When Ag2Cu3Se4 (space group P-43m) (+0.8% biaxial strain in the (001) plane) is calculated with SevenNet-l3i5 (machine-learned potential), the volume is 22 Å^3/atom.
When elpasolite Cs2AgInCl6 (under uniaxial strain of -1% in the [111] direction) is calculated with GGA-PBEsol (remark: doubtful), the ε_∞ (isotropic average) is 4.001 and the zero-frequency electronic refractive index (directional average) is 2.000.